Computed values

Sn2P2Se6 in Pc, (10-3) surface; r2SCAN+rVV10; E_surf: 0.31 J/m^2